Calculated properties

HSEsol run on Ca2Pd3AgSb4 in P-4m2, neutral Sb vacancy (site 1 of 3), 30-atom cell finished: electronic density of states near the Fermi level (within about 0.4 eV) = 0.355 states/eV per atom
r2SCAN run on Cs4Au3Ag in Pmm2, neutral Au vacancy (site 3 of 3), 32-atom cell, from the pure elements finished: ΔEf = 0.71 eV